First-principles data

With r2SCAN+rVV10, we obtain for VO(PO4) (P4/nmm) a bulk modulus of 79 GPa.

Calculations on hexagonal GdRu₃B₂ (gadolinium ruthenium boride) (P6/mmm, no. 191) with r2SCAN meta-GGA yield a bulk modulus of 230 GPa.

Calculations on cubic ZrB₆ (zirconium boride) (Pm-3m, no. 221) (no spin) with r2SCAN meta-GGA yield a bulk modulus of 185 GPa.

With r2SCAN meta-GGA, we obtain for tetragonal NiW₂O₆ (nickel tungsten oxide) (P4₂/mnm, no. 136) a bulk modulus of 236 GPa.

Calculations on trigonal Pd₈B (palladium boride) (P-3m1, no. 164) with r2SCAN meta-GGA yield a bulk modulus of 177 GPa.

Calculations on rhombohedral ordered ZrHg₁.₅Cd₁.₅ (R-3m, no. 166) with r2SCAN meta-GGA yield a bulk modulus of 92 GPa.

With r2SCAN meta-GGA, we obtain for BaMnGe (P4/nmm) a bulk modulus of 30 GPa.

With r2SCAN+rVV10, we obtain for β-strontium bromide (Fm-3m, no. 225) a bulk modulus of 33 GPa.